Relaxed structures from a DFT study of interstitial O at the Sb core of the 90° Shockley partial in GaSb (F-43m)

They can include metastable forms and reference structures, such as a clean host or a free molecule. Learned potentials proposed many of the starting structures, and made any amorphous part.

The defect in the dipole's cell (Ga288OSb288), relaxed in r2SCAN:
577
Lattice="21.2393 -21.3152 0.0118 23.7565 21.3152 -0.032 0 0 17.3492" pbc="T T T"
Sb 22.119 -18.206 0.02
Ga 24.596 -17.311 0.015
Sb 24.487 -14.656 0.01
Sb 16.977 -14.628 0.017
Ga 19.489 -13.744 0.018
Ga 26.953 -13.727 0.002
Sb 11.883 -11.095 0.028
Sb 19.446 -11.083 0.012
Sb 26.913 -11.087 -0.002
Ga 21.956 -10.204 0.007
Sb 21.985 -7.544 0.007
Ga 24.492 -6.655 0.001
Ga 31.894 -6.738 0.006
Ga 9.303 -6.619 0.022
Ga 16.984 -6.643 0.002
Sb 31.915 -4.097 -0.003
Sb 9.211 -3.955 0.022
Sb 17.105 -3.983 -0.005
Sb 24.611 -3.995 0
Ga 4.144 -3.102 0.021
Ga 19.656 -3.106 0
Ga 27.121 -3.098 -0.01
Sb 20.013 -0.459 0
Ga 1.226 0.451 0.043
Sb 22.856 3.104 -0.004
Sb 38.347 3.098 0.029
Sb 15.518 3.232 -0.002
Ga 25.38 4.012 -0.005
Ga 40.857 4.029 0.002
Ga 17.996 4.053 -0.001
Sb 33.104 6.6 0.027
Sb 18.067 6.685 0.002
Sb 25.501 6.669 -0.002
Ga 28.023 7.548 0.003
Ga 35.635 7.523 0.011
Ga 20.55 7.563 -0.004
Sb 20.573 10.21 0.001
Sb 28.063 10.212 0
Ga 15.604 11.037 0.019
Ga 23.059 11.11 -0.008
Ga 30.581 11.098 0.016
Sb 23.02 13.766 -0.009
Sb 30.555 13.768 -0.001
Ga 25.512 14.658 -0.01
Sb 25.404 17.315 -0.015
Ga 20.393 18.184 -0.014
Ga 34.402 -3.328 0.142
Sb 3.768 -0.447 0.104
Ga 8.6 0.428 0.082
Ga 33.082 3.904 0.076
Sb 15.575 13.673 0.057
Ga 14.95 0.673 0.341
Sb 34.859 -0.742 0.551
Ga 12.661 0.66 1.339
Sb 37.525 -0.85 1.546
Sb 13.228 -3.859 2.004
Sb 11.88 3.151 2.023
Sb 30.618 -11.111 2.141
Ga 13.174 -6.546 2.097
Ga 15.858 -3.045 2.142
Sb 31.134 -0.501 2.115
Sb 23.734 -0.443 2.149
Ga 26.287 0.46 2.09
Ga 7.03 4.049 2.123
Ga 14.289 4.144 2.132
Ga 9.414 7.579 2.095
Sb 18.386 -18.178 2.197
Ga 20.879 -17.289 2.189
Sb 20.756 -14.635 2.183
Sb 28.187 -14.629 2.154
Ga 15.661 -13.787 2.189
Ga 23.249 -13.754 2.176
Sb 15.653 -11.099 2.176
Sb 23.203 -11.098 2.172
Ga 33.118 -10.307 2.155
Ga 10.624 -10.16 2.199
Ga 18.179 -10.202 2.184
Ga 25.692 -10.204 2.171
Sb 33.094 -7.685 2.158
Sb 25.715 -7.552 2.168
Sb 10.635 -7.463 2.184
Sb 18.213 -7.53 2.188
Ga 20.742 -6.655 2.178
Ga 28.208 -6.675 2.158
Sb 5.453 -3.967 2.199
Sb 20.866 -3.992 2.182
Sb 28.302 -4.018 2.159
Ga 37.97 -3.399 2.164
Ga 30.797 -3.157 2.179
Ga 23.393 -3.092 2.165
Ga 7.961 -3.02 2.234
Sb 16.414 -0.431 2.243
Ga 18.905 0.446 2.2
Ga 42.498 0.483 2.154
Sb 4.594 3.098 2.173
Sb 19.15 3.101 2.17
Sb 26.641 3.107 2.15
Ga 36.95 3.841 2.228
Ga 21.645 4.001 2.167
Ga 29.212 3.966 2.16
Sb 29.299 6.641 2.162
Sb 36.894 6.561 2.171
Sb 21.764 6.656 2.165
Sb 14.352 6.753 2.166
Ga 31.845 7.502 2.208
Ga 16.846 7.558 2.171
Ga 24.261 7.564 2.165
Sb 16.853 10.19 2.184
Sb 24.303 10.223 2.165
Sb 31.87 10.199 2.181
Ga 19.327 11.086 2.169
Ga 26.808 11.118 2.166
Sb 19.286 13.734 2.168
Sb 26.785 13.781 2.162
Ga 21.759 14.64 2.16
Ga 29.294 14.684 2.17
Sb 21.644 17.295 2.154
Ga 24.114 18.2 2.15
Sb 23.761 20.858 2.163
Ga 35.565 -6.843 2.266
Ga 5.081 0.455 2.255
Sb 34.31 2.994 2.291
Sb 35.503 -4.215 2.352
Sb 7.673 -0.358 2.418
Ga 33.603 0.424 2.601
O 37.306 0.154 3.186
Sb 12.67 -0.38 3.871
Ga 12.079 -2.974 4.228
Ga 29.892 0.442 4.234
Ga 10.674 4.102 4.221
Sb 10.656 6.73 4.248
Sb 24.482 -14.656 4.346
Ga 26.96 -13.769 4.337
Sb 19.458 -11.081 4.346
Sb 26.906 -11.123 4.335
Ga 29.388 -10.257 4.317
Ga 14.395 -10.154 4.335
Ga 21.965 -10.205 4.341
Sb 29.379 -7.624 4.327
Sb 14.411 -7.461 4.306
Sb 21.993 -7.548 4.339
Ga 31.878 -6.854 4.329
Ga 24.494 -6.653 4.334
Sb 31.878 -4.237 4.324
Sb 24.61 -3.998 4.329
Ga 19.621 -3.084 4.347
Ga 27.114 -3.106 4.323
Sb 27.399 -0.453 4.297
Sb 41.197 -0.446 4.251
Ga 1.24 0.459 4.334
Sb 15.438 3.098 4.275
Sb 22.871 3.105 4.331
Sb 8.207 3.225 4.325
Ga 17.923 3.982 4.332
Ga 25.397 4.008 4.321
Ga 40.876 4.058 4.334
Sb 18.036 6.636 4.338
Sb 25.517 6.672 4.325
Ga 20.523 7.531 4.331
Ga 35.636 7.51 4.345
Ga 13.129 7.594 4.334
Ga 28.04 7.563 4.325
Sb 13.117 10.216 4.337
Sb 20.559 10.184 4.331
Sb 28.088 10.236 4.327
Ga 23.043 11.095 4.333
Ga 30.612 11.145 4.338
Sb 23.007 13.752 4.329
Sb 30.62 13.834 4.33
Ga 18.045 14.599 4.345
Ga 25.497 14.645 4.327
Sb 25.379 17.301 4.321
Ga 20.403 18.222 4.314
Sb 22.128 -18.201 4.357
Ga 24.605 -17.305 4.355
Sb 16.992 -14.611 4.353
Ga 19.501 -13.737 4.35
Sb 11.884 -11.104 4.361
Ga 16.958 -6.604 4.355
Ga 9.387 -6.496 4.361
Sb 39.21 -4.062 4.377
Sb 17.047 -3.933 4.363
Sb 9.412 -3.787 4.362
Ga 4.11 -3.115 4.354
Sb 3.75 -0.457 4.355
Sb 19.992 -0.438 4.42
Ga 15.155 0.427 4.391
Ga 22.541 0.455 4.355
Ga 38.658 0.554 4.382
Sb 30.443 3.06 4.355
Sb 38.363 3.181 4.398
Sb 33.1 6.587 4.406
Ga 15.617 11.028 4.361
Sb 15.596 13.657 4.399
Ga 34.288 -3.295 4.54
Ga 33.069 3.887 4.463
Ga 8.79 0.658 4.692
Sb 33.845 -0.697 5.061
Ga 11.072 0.648 5.693
Sb 31.18 -0.668 6.251
Ga 42.484 0.459 6.414
Sb 11.82 3.136 6.37
Ga 9.429 7.57 6.438
Sb 18.372 -18.196 6.53
Ga 20.867 -17.303 6.528
Sb 20.746 -14.646 6.523
Sb 28.19 -14.615 6.521
Ga 23.241 -13.765 6.519
Ga 15.711 -13.727 6.522
Sb 15.678 -11.059 6.502
Sb 23.193 -11.108 6.514
Sb 30.631 -11.108 6.483
Ga 33.117 -10.256 6.517
Ga 10.623 -10.164 6.527
Ga 18.2 -10.188 6.513
Ga 25.682 -10.219 6.502
Sb 25.698 -7.569 6.505
Sb 33.108 -7.629 6.525
Sb 10.633 -7.468 6.526
Sb 18.232 -7.528 6.505
Ga 20.756 -6.653 6.506
Ga 28.191 -6.709 6.497
Ga 13.169 -6.55 6.496
Sb 28.256 -4.065 6.498
Sb 5.426 -4.002 6.511
Sb 20.879 -3.997 6.5
Sb 13.216 -3.859 6.484
Ga 30.745 -3.266 6.471
Ga 37.957 -3.156 6.531
Ga 23.405 -3.098 6.499
Ga 7.921 -3.048 6.509
Sb 23.756 -0.451 6.51
Ga 26.263 0.479 6.483
Sb 4.597 3.113 6.513
Sb 19.127 3.09 6.504
Sb 26.621 3.122 6.499
Ga 14.306 3.999 6.461
Ga 21.637 3.987 6.495
Ga 29.173 4.006 6.491
Ga 7.043 4.065 6.522
Sb 14.331 6.648 6.481
Sb 21.758 6.648 6.499
Sb 29.283 6.67 6.503
Sb 36.95 6.688 6.528
Ga 16.816 7.52 6.506
Ga 24.26 7.548 6.494
Ga 31.822 7.543 6.539
Sb 16.842 10.162 6.527
Sb 24.3 10.208 6.497
Sb 31.861 10.225 6.515
Ga 19.323 11.057 6.499
Ga 26.805 11.098 6.496
Sb 19.294 13.704 6.497
Sb 26.773 13.76 6.492
Ga 21.757 14.647 6.495
Ga 29.279 14.654 6.492
Sb 21.646 17.307 6.487
Ga 24.119 18.212 6.489
Sb 23.793 20.874 6.473
Ga 35.595 -6.806 6.576
Sb 35.568 -4.175 6.645
Ga 15.81 -3.004 6.555
Sb 37.7 -0.496 6.553
Sb 7.334 -0.434 6.614
Ga 4.854 0.451 6.56
Ga 18.677 0.45 6.58
Sb 34.537 3.067 6.639
Ga 37.048 4.029 6.573
Sb 16.074 -0.346 6.738
Ga 35.265 0.497 6.952
Sb 11.071 -0.412 8.203
Ga 30.133 0.452 8.524
Sb 14.445 -7.509 8.644
Ga 11.71 -3.003 8.554
Sb 27.549 -0.455 8.586
Sb 41.396 -0.457 8.641
Ga 38.914 0.441 8.65
Sb 30.476 3.093 8.632
Ga 10.688 4.083 8.557
Sb 10.649 6.71 8.605
Ga 13.133 7.55 8.645
Sb 22.127 -18.205 8.697
Ga 24.601 -17.308 8.691
Sb 24.492 -14.652 8.686
Sb 16.978 -14.63 8.694
Ga 19.489 -13.744 8.693
Ga 26.958 -13.72 8.678
Sb 11.879 -11.08 8.707
Sb 19.447 -11.082 8.688
Sb 26.921 -11.078 8.674
Ga 14.406 -10.184 8.675
Ga 21.956 -10.203 8.682
Ga 29.413 -10.212 8.652
Sb 29.426 -7.566 8.666
Sb 21.985 -7.543 8.682
Ga 24.492 -6.654 8.675
Ga 31.916 -6.705 8.686
Ga 9.302 -6.618 8.695
Ga 16.984 -6.641 8.677
Sb 31.962 -4.054 8.683
Sb 39.212 -4.104 8.66
Sb 9.21 -3.954 8.695
Sb 17.104 -3.981 8.669
Sb 24.609 -3.994 8.673
Ga 4.144 -3.102 8.695
Ga 19.655 -3.105 8.673
Ga 27.119 -3.096 8.662
Sb 20.013 -0.459 8.674
Ga 1.232 0.451 8.713
Ga 22.527 0.458 8.654
Sb 8.27 3.106 8.66
Sb 22.857 3.104 8.668
Sb 38.357 3.071 8.716
Sb 15.519 3.231 8.672
Ga 33.078 3.915 8.739
Ga 25.38 4.012 8.667
Ga 40.853 4.026 8.68
Ga 17.997 4.052 8.673
Sb 33.099 6.609 8.7
Sb 18.068 6.684 8.675
Sb 25.501 6.669 8.67
Ga 28.023 7.548 8.675
Ga 35.624 7.545 8.687
Ga 20.551 7.564 8.669
Sb 13.125 10.177 8.653
Sb 20.574 10.211 8.673
Sb 28.063 10.212 8.673
Ga 15.609 11.04 8.695
Ga 23.059 11.11 8.665
Ga 30.58 11.099 8.687
Sb 15.584 13.675 8.735
Sb 23.02 13.766 8.663
Sb 30.554 13.768 8.671
Ga 18.054 14.571 8.66
Ga 25.513 14.658 8.663
Sb 25.404 17.315 8.656
Ga 20.403 18.192 8.664
Sb 3.772 -0.447 8.778
Ga 8.6 0.428 8.754
Ga 34.46 -3.26 8.855
Ga 14.95 0.672 9.015
Sb 34.973 -0.681 9.369
Ga 12.661 0.659 10.013
Sb 37.598 -0.661 10.637
Sb 13.227 -3.857 10.679
Sb 11.88 3.15 10.697
Sb 28.191 -14.625 10.828
Sb 23.202 -11.099 10.846
Sb 30.626 -11.104 10.816
Ga 33.125 -10.295 10.829
Ga 25.692 -10.204 10.845
Sb 33.111 -7.669 10.833
Sb 25.714 -7.552 10.842
Ga 28.207 -6.674 10.831
Ga 13.173 -6.544 10.773
Sb 28.297 -4.018 10.831
Ga 38 -3.275 10.844
Ga 23.389 -3.092 10.837
Ga 15.858 -3.044 10.817
Sb 31.085 -0.495 10.779
Sb 23.729 -0.443 10.822
Ga 26.28 0.462 10.761
Ga 42.529 0.477 10.823
Sb 4.598 3.1 10.849
Sb 19.151 3.101 10.845
Sb 26.638 3.108 10.823
Ga 21.647 3.999 10.841
Ga 29.209 3.967 10.831
Ga 7.034 4.052 10.798
Ga 14.29 4.143 10.806
Sb 29.296 6.643 10.836
Sb 36.883 6.579 10.843
Sb 21.765 6.654 10.837
Sb 14.353 6.752 10.84
Ga 9.418 7.585 10.769
Ga 16.848 7.554 10.845
Ga 24.262 7.563 10.839
Sb 24.304 10.222 10.838
Ga 19.331 11.083 10.843
Ga 26.809 11.117 10.839
Sb 19.292 13.729 10.842
Sb 26.786 13.779 10.836
Ga 21.764 14.637 10.835
Ga 29.294 14.683 10.844
Sb 21.653 17.29 10.828
Ga 24.122 18.195 10.826
Sb 23.785 20.855 10.842
Sb 18.395 -18.188 10.866
Ga 20.884 -17.289 10.865
Sb 20.756 -14.638 10.857
Ga 15.659 -13.789 10.862
Ga 23.249 -13.754 10.851
Sb 15.652 -11.101 10.851
Ga 10.62 -10.151 10.877
Ga 18.177 -10.204 10.858
Sb 10.633 -7.457 10.861
Sb 18.211 -7.531 10.863
Ga 35.585 -6.826 10.942
Ga 20.739 -6.656 10.852
Sb 5.453 -3.968 10.872
Sb 20.863 -3.993 10.856
Ga 30.79 -3.154 10.851
Ga 7.962 -3.021 10.908
Sb 16.415 -0.43 10.918
Ga 18.907 0.446 10.875
Ga 5.086 0.456 10.927
Ga 36.933 3.871 10.862
Ga 31.84 7.509 10.881
Sb 16.856 10.186 10.857
Sb 31.867 10.204 10.855
Sb 35.559 -4.197 11.034
Sb 34.285 3.013 10.964
Sb 7.676 -0.358 11.092
Ga 33.526 0.45 11.259
Sb 12.67 -0.38 12.546
Ga 12.079 -2.973 12.903
Sb 41.232 -0.46 12.921
Ga 29.868 0.446 12.911
Ga 38.66 0.462 12.867
Sb 15.438 3.097 12.95
Ga 10.675 4.101 12.896
Sb 10.657 6.729 12.922
Sb 22.132 -18.202 13.031
Ga 24.608 -17.305 13.03
Sb 24.483 -14.656 13.02
Sb 16.973 -14.646 13.024
Ga 19.485 -13.758 13.022
Ga 26.961 -13.77 13.011
Sb 11.881 -11.1 13.036
Sb 19.448 -11.098 13.019
Sb 26.906 -11.125 13.009
Ga 29.387 -10.258 12.991
Ga 14.394 -10.153 13.009
Ga 21.956 -10.215 13.015
Sb 21.987 -7.556 13.013
Sb 29.376 -7.626 12.999
Sb 14.41 -7.46 12.981
Ga 31.876 -6.858 12.999
Ga 24.488 -6.658 13.007
Ga 16.958 -6.605 13.03
Ga 9.386 -6.494 13.038
Sb 31.873 -4.241 12.991
Sb 39.216 -4.077 13.035
Sb 24.602 -4.002 13.001
Sb 17.047 -3.933 13.038
Sb 9.411 -3.785 13.038
Ga 4.114 -3.117 13.03
Ga 19.621 -3.084 13.022
Ga 27.104 -3.107 12.993
Sb 3.762 -0.457 13.031
Sb 27.38 -0.453 12.973
Ga 1.257 0.461 13.009
Ga 22.543 0.455 13.032
Sb 22.871 3.105 13.006
Sb 30.434 3.063 13.03
Sb 38.323 3.103 13.01
Sb 8.208 3.224 13
Ga 17.924 3.981 13.007
Ga 25.397 4.007 12.997
Ga 40.848 4.011 12.992
Sb 18.037 6.634 13.012
Sb 25.516 6.672 13.001
Ga 20.526 7.526 13.005
Ga 35.628 7.516 13.02
Ga 13.129 7.593 13.007
Ga 28.04 7.562 13.002
Sb 13.118 10.214 13.01
Sb 20.563 10.177 13.003
Sb 28.088 10.236 13.003
Ga 15.62 11.02 13.034
Ga 23.045 11.092 13.008
Ga 30.611 11.146 13.015
Sb 23.011 13.749 13.004
Sb 30.619 13.834 13.006
Ga 18.052 14.589 13.019
Ga 25.501 14.642 13.002
Sb 25.384 17.297 12.997
Ga 20.407 18.203 12.989
Sb 19.993 -0.438 13.096
Ga 15.156 0.427 13.066
Ga 33.053 3.904 13.136
Sb 33.091 6.599 13.081
Sb 15.604 13.646 13.07
Ga 34.283 -3.301 13.19
Ga 8.79 0.657 13.367
Sb 33.784 -0.705 13.682
Ga 11.072 0.647 14.369
Sb 31.153 -0.679 14.925
Sb 11.82 3.136 15.045
Ga 30.727 -3.28 15.134
Sb 37.651 -0.5 15.07
Ga 42.5 0.46 15.095
Ga 14.305 3.998 15.135
Ga 9.429 7.567 15.112
Sb 23.805 20.87 15.142
Sb 18.363 -18.201 15.197
Ga 20.862 -17.306 15.198
Sb 20.741 -14.65 15.196
Sb 28.189 -14.618 15.195
Ga 23.238 -13.769 15.191
Ga 15.706 -13.738 15.191
Sb 15.675 -11.068 15.173
Sb 23.188 -11.112 15.187
Sb 30.629 -11.112 15.156
Ga 33.115 -10.262 15.189
Ga 10.624 -10.165 15.205
Ga 18.197 -10.194 15.185
Ga 25.678 -10.223 15.175
Sb 25.691 -7.574 15.177
Sb 33.104 -7.637 15.195
Sb 10.633 -7.469 15.203
Sb 18.23 -7.532 15.179
Ga 35.593 -6.819 15.238
Ga 20.755 -6.656 15.181
Ga 28.183 -6.716 15.168
Ga 13.169 -6.55 15.171
Sb 28.239 -4.071 15.167
Sb 5.427 -4.003 15.188
Sb 20.879 -3.999 15.175
Sb 13.216 -3.859 15.159
Ga 37.951 -3.173 15.176
Ga 23.405 -3.099 15.175
Ga 7.922 -3.049 15.186
Ga 15.811 -3.004 15.23
Sb 23.756 -0.452 15.189
Ga 4.856 0.451 15.239
Ga 26.264 0.478 15.168
Sb 4.597 3.112 15.189
Sb 19.127 3.091 15.18
Sb 26.62 3.122 15.177
Ga 21.637 3.987 15.171
Ga 29.171 4.005 15.171
Ga 37.035 3.997 15.212
Ga 7.044 4.063 15.197
Sb 14.33 6.647 15.155
Sb 21.758 6.647 15.175
Sb 29.283 6.669 15.181
Sb 36.95 6.664 15.186
Ga 16.816 7.518 15.182
Ga 24.26 7.547 15.171
Ga 31.82 7.544 15.221
Sb 16.842 10.159 15.202
Sb 24.3 10.207 15.174
Sb 31.861 10.226 15.194
Ga 19.326 11.044 15.171
Ga 26.805 11.097 15.173
Sb 19.302 13.688 15.164
Sb 26.774 13.759 15.17
Ga 21.761 14.643 15.171
Ga 29.279 14.653 15.169
Sb 21.65 17.303 15.165
Ga 24.124 18.207 15.165
Sb 35.559 -4.191 15.295
Sb 7.335 -0.434 15.292
Ga 18.678 0.45 15.256
Sb 34.516 3.067 15.302
Sb 16.074 -0.346 15.413
Ga 35.208 0.487 15.542
Sb 11.071 -0.413 16.879
Ga 38.934 0.516 17.123
Ga 11.71 -3.004 17.23
Ga 30.15 0.445 17.217
Ga 10.687 4.082 17.232
Ga 14.407 -10.189 17.347
Ga 29.403 -10.227 17.324
Sb 29.407 -7.586 17.338
Sb 14.445 -7.512 17.317
Sb 39.207 -4.131 17.308
Sb 27.56 -0.458 17.267
Sb 41.384 -0.459 17.301
Ga 22.527 0.457 17.332
Sb 8.269 3.105 17.335
Sb 30.479 3.089 17.31
Sb 10.647 6.708 17.28
Ga 13.131 7.547 17.319
Sb 13.121 10.173 17.327
Ga 18.053 14.544 17.32
